LAK predicts that the (100) face of monoclinic AsI5Pb4 (C2/m) (9.6 Å slab) has an electron affinity of 3.65 eV.
BEEF-vdW predicts that the (101) face of tetragonal CdFrP (P4/nmm) (8.0 Å slab) has an electron affinity of 3.55 eV.